DFT results

[DD-PBE0 on HSE06 geometries] 3C-SiC, B(C)-Hᵢ associate, 3C polytype, charge +1, spin 1/2, about C2v symmetry, nucleus: Si with 3 C at 1.87 to 1.88 Å and 1 B at 2.01 Å, 2.01 Å from the atom with the most spin, mean of 2 alike (remark: probably depends on the cell's size): net unpaired spin inside the atomic Voronoi polyhedron = 0.044 electrons